Formula & Symmetry & Method & Remark & Energy of mixing from Sn and Si in the I41/amd structure [meV/atom] \\
\hline
Sn7Si & I-42m & PBEsol & doubtful: it includes the strain energy of another functional's geometry & 53.49 \\
tetragonal ordered Sn$_{0.375}$Si$_{0.625}$ & I-42m, #121 & LAK & doubtful: it includes the strain energy of another functional's geometry & 226.9 \\